DFT results

Task: estimate the TPSS result for LaGaTe₂ (space group Pmn2₁).
Answer: volume 29.6 Å³ per atom

Task: estimate the MEAM (force field) result for MnCr (space group P4/nmm) ((4+4) SL).
Answer: volume 12.2 Å³ per atom

Q: What does PET-MAD-S 1.6 (machine-learned potential) give for TaTi (space group P-3m1) (2 + 2 superlattice)?
A: The volume is 18.0 Å³ per atom.

Task: estimate the PBEsol result for Nb₄Se₃S₃ (space group P1̄) ((2+2) SL).
Answer: volume 18.5 Å³ per atom